Calculated properties

r2SCAN+rVV10 gives (Zn, Sb) co-doped rutile TiO2 with 4 Zn and 8 Sb on Ti sites in 12 formula units (most stable ordering identified (P42/mnm), optimized at zero stress) (remark: not checked against measurements) a share of O in the valence band edge of 0.72, a share of Zn in the valence band edge of 0.24, a share of Sb in the conduction band edge of 0.46, a share of O in the conduction band edge of 0.44 and a share of Zn in the conduction band edge of 0.11.
r2SCAN+rVV10 gives (In, P) co-doped rutile TiO2 with 1 In and 1 P on Ti sites in 16 formula units (lowest-energy configuration in the search, zero-stress geometry, symmetry Cm) (remark: not checked against measurements) a share of O in the valence band edge of 0.97 and a share of Ti in the conduction band edge of 0.95.